First-principles data

compound; symmetry; theory; remark; relative total energy (Pmn21 phase taken as zero) [meV/atom]
Cd₂SeTe; P3m1; rSCAN; doubtful: it includes the strain energy of another functional's geometry; 10.02